Within r2SCAN with HSE06 band edges, Fe at the Ta position (FeTa) in ferroelectric lithium tantalate in R3c, no. 161 (remark: this method missed its lab check on levels) is found to have a zero phonon line (electron capture at charge 0) of 3.29 eV, a relaxation energy (electron capture at charge 0) of 1.18 eV, a mean phonon energy (electron capture at charge 0) of 80 meV, a lower bound on the Huang Rhys factor (electron capture at charge 0) of 14.7, a classical barrier to nonradiative capture (electron capture at charge 0) of 0.94 eV and an emission width at 300 K (electron capture at charge 0) of 0.76 eV.
Within HSE06 hybrid DFT, Sc at the Ge position (ScGe) in tetragonal germania (remark: not checked against measurements) is found to have a zero phonon line (electron capture at charge 0) of 3.53 eV, a relaxation energy (electron capture at charge 0) of 1.24 eV, a mean phonon energy (electron capture at charge 0) of 63 meV, a lower bound on the Huang Rhys factor (electron capture at charge 0) of 19.6, a classical barrier to nonradiative capture (electron capture at charge 0) of 1.06 eV and an emission peak if radiative (electron capture at charge 0) of 2.29 eV.
Pd at the Ga position (PdGa) in zinc-blende gallium phosphide in F-43m, no. 216 was studied in HSE06 hybrid DFT, where its zero phonon line (hole capture at charge -2) equals 1.48 eV, its relaxation energy (hole capture at charge -2) equals 0.21 eV, its mean phonon energy (hole capture at charge -2) equals 29 meV, its lower bound on the Huang Rhys factor (hole capture at charge -2) equals 7.5, its classical barrier to nonradiative capture (hole capture at charge -2) equals 1.86 eV and its emission peak if radiative (hole capture at charge -2) equals 1.26 eV.
Within HSE06 hybrid DFT, Co on Al's site in InAlP2 in P-4m2 (remark: this method missed its lab check on levels) is found to have a zero phonon line (electron capture at charge 0) of 2.10 eV, a relaxation energy (electron capture at charge 0) of 0.12 eV, an emission peak if radiative (electron capture at charge 0) of 1.97 eV and an emission width at 300 K (electron capture at charge 0) of 0.19 eV.
Within DD-RSH-CAM, Sr at the Al position (SrAl) in aluminum antimonide in F-43m, no. 216 (remark: this method missed its lab check on levels) is found to have a zero phonon line (electron capture at charge 0) of 1.18 eV, a relaxation energy (electron capture at charge 0) of 0.40 eV, a mean phonon energy (electron capture at charge 0) of 17 meV, a classical barrier to nonradiative capture (electron capture at charge 0) of 0.38 eV, an emission peak if radiative (electron capture at charge 0) of 0.78 eV and an emission width at 300 K (electron capture at charge 0) of 0.35 eV.
Pd at the Zr position (PdZr) in ordered Hf0.5Zr0.5O2 in Cmmm, no. 65 was studied in r2SCAN with HSE06 band edges (remark: a charge may not be stable), where its zero phonon line (electron capture at charge -1) equals 2.68 eV, its relaxation energy (electron capture at charge -1) equals 1.22 eV, its mean phonon energy (electron capture at charge -1) equals 71 meV, its lower bound on the Huang Rhys factor (electron capture at charge -1) equals 17.1, its classical barrier to nonradiative capture (electron capture at charge -1) equals 0.44 eV and its emission width at 300 K (electron capture at charge -1) equals 0.74 eV.
I at the Sb position (ISb) in ordered AlSb0.75As0.25 in P-43m, no. 215 (an ordered alloy) was studied in HSE06 hybrid DFT (remark: a charge may not be stable), where its zero phonon line (hole capture at charge +1) equals 1.17 eV, its relaxation energy (hole capture at charge +1) equals 0.57 eV, its mean phonon energy (hole capture at charge +1) equals 19 meV, its lower bound on the Huang Rhys factor (hole capture at charge +1) equals 29.5, its classical barrier to nonradiative capture (hole capture at charge +1) equals 0.16 eV and its emission peak if radiative (hole capture at charge +1) equals 0.60 eV.
Within HSE06 hybrid DFT, an interstitial Fe atom (Fe_i) in CuAu-ordered Ga0.5Al0.5As in P-4m2, no. 115 (an ordered alloy) (remark: a lower state may be missing; a charge may not be stable; this method missed its lab check on levels) is found to have a zero phonon line (electron capture at charge +2) of 1.61 eV, a relaxation energy (electron capture at charge +2) of 0.34 eV, an emission peak if radiative (electron capture at charge +2) of 1.27 eV and an emission width at 300 K (electron capture at charge +2) of 0.32 eV.
Within HSE06 hybrid DFT, Pb on B's site in Al7BN8 in Cm (an ordered alloy) (remark: a charge may not be stable; this method missed its lab check on levels) is found to have a zero phonon line (hole capture at charge 0) of 2.80 eV, a relaxation energy (hole capture at charge 0) of 0.93 eV, a mean phonon energy (hole capture at charge 0) of 72 meV, a lower bound on the Huang Rhys factor (hole capture at charge 0) of 12.9, a classical barrier to nonradiative capture (hole capture at charge 0) of 0.95 eV and an emission peak if radiative (hole capture at charge 0) of 1.87 eV.
Ag on Si's site in HfSiO4 in I41/amd was studied in HSE06 hybrid DFT, where its zero phonon line (electron capture at charge -1) equals 4.19 eV, its relaxation energy (electron capture at charge -1) equals 0.89 eV, its mean phonon energy (electron capture at charge -1) equals 86 meV, its lower bound on the Huang Rhys factor (electron capture at charge -1) equals 10.3, its classical barrier to nonradiative capture (electron capture at charge -1) equals 3.09 eV and its emission peak if radiative (electron capture at charge -1) equals 3.31 eV.
A cobalt dopant on a dysprosium site in Dy2O3 in Ia-3 (lattice site of multiplicity 8 and Wyckoff letter a, bonded to 6 O, bond lengths averaging 2.28 Å) was studied in r2SCAN with HSE06 band edges (remark: this method missed its lab check on levels), where its zero phonon line (electron capture at charge 0) equals 3.03 eV, its relaxation energy (electron capture at charge 0) equals 0.87 eV, its mean phonon energy (electron capture at charge 0) equals 59 meV, its lower bound on the Huang Rhys factor (electron capture at charge 0) equals 14.7, its classical barrier to nonradiative capture (electron capture at charge 0) equals 1.35 eV and its emission width at 300 K (electron capture at charge 0) equals 0.59 eV.
Within DD-RSH-CAM, Nb at the Cd position (NbCd) in cadmoselite (cadmium selenide) is found to have a zero phonon line (electron capture at charge +2) of 1.38 eV, a relaxation energy (electron capture at charge +2) of 0.34 eV, a mean phonon energy (electron capture at charge +2) of 24 meV, a lower bound on the Huang Rhys factor (electron capture at charge +2) of 13.9, a classical barrier to nonradiative capture (electron capture at charge +2) of 0.81 eV and an emission peak if radiative (electron capture at charge +2) of 1.04 eV.
Within DD-RSH-CAM, Rh on In's site in In3AlAs4 in P-43m (an ordered alloy) is found to have a zero phonon line (hole capture at charge -1) of 0.76 eV, a relaxation energy (hole capture at charge -1) of 0.15 eV, a mean phonon energy (hole capture at charge -1) of 21 meV, a lower bound on the Huang Rhys factor (hole capture at charge -1) of 7.2, a classical barrier to nonradiative capture (hole capture at charge -1) of 0.61 eV and an emission peak if radiative (hole capture at charge -1) of 0.61 eV.
Within HSE06 hybrid DFT, P at the In position (PIn) in ordered In0.25Al0.75As in P-43m, no. 215 (an ordered alloy) is found to have a zero phonon line (hole capture at charge 0) of 1.24 eV, a relaxation energy (hole capture at charge 0) of 0.17 eV, a mean phonon energy (hole capture at charge 0) of 33 meV, a lower bound on the Huang Rhys factor (hole capture at charge 0) of 5.3, a classical barrier to nonradiative capture (hole capture at charge 0) of 1.65 eV and an emission peak if radiative (hole capture at charge 0) of 1.07 eV.
Pd on Bi's site in rhombohedral Bi2Te3 in R-3m was studied in HSE06 hybrid DFT (remark: a charge may not be stable; this method missed its lab check on levels), where its zero phonon line (electron capture at charge 0) equals 0.48 eV.
Within HSE06 hybrid DFT, an interstitial Ni atom (Ni_i) in ordered Mg0.5Zn0.5Se in P-4m2, no. 115 (an ordered alloy) (remark: a lower state may be missing; this method missed its lab check on levels) is found to have a zero phonon line (hole capture at charge 0) of 2.36 eV, a relaxation energy (hole capture at charge 0) of 0.52 eV, a mean phonon energy (hole capture at charge 0) of 25 meV, a lower bound on the Huang Rhys factor (hole capture at charge 0) of 20.9, a classical barrier to nonradiative capture (hole capture at charge 0) of 1.61 eV and an emission peak if radiative (hole capture at charge 0) of 1.83 eV.